DFT results

LDA predicts that neutral Ga on the Zr site (GaZr) (next to 3 Bi, 2 Ga and 10 Zr) in Bi₃Ga₃Zr₁₀ [P6̄2m] (32-atom cell, from the pure elements) (remark: doubtful: it includes the strain energy of another functional's geometry) has a formation energy E_f of 0.34 eV.

r2SCAN gives a neutral vacancy on the As sublattice (VAs) (site 1 of 3) in As₇Ga₄In₃ [R3] (28-atom cell) a calculated largest energy gap near the Fermi level of 0.535 eV and a calculated ε(lowest unoccupied) − ε(highest occupied) of 0.000 eV.

HSE03 predicts that the (311) surface of W [Pm-3n] (5.9 Å film) has a WF of 4.45 eV. Experiment gives W (bcc, Im-3m) a work function of 4.5 eV (single crystal, (311) face, probe-hole field emission microscopy).

MACE-MPA-0 (machine-learned potential) gives a (1 0 1)-oriented CuIrRu surface [P4/nmm] (10.4 Å film) a surface energy of 2.39 J m-2.